{"compound": "TiSnS3Se", "system": "neutral sulfur vacancy (site 4 of 6) in a sheet, simulation box of 36 atoms", "method": "r2SCAN+rVV10", "net spin magnetization integrated over the cell [μB]": 2, "max. atomic spin moment ms [μB]": 0.550}